Crystal, Symmetry, Functional, Formation energy [eV per atom], lab value
tetragonal Sc4ZnIn3, "P4/mmm, #123", r²SCAN, -0.51, -
Ba2EuCu3O7, Pmmm, r²SCAN, -1.93, -
orthorhombic BaRh2Bi2, "Fddd, #70", r2SCAN+rVV10, -0.47, -
orthorhombic W2O5, "Cmmm, #65", r2SCAN+U, -2.06, W2O5 (phase not stated): formation enthalpy -337.9 kcal/mol (298 K)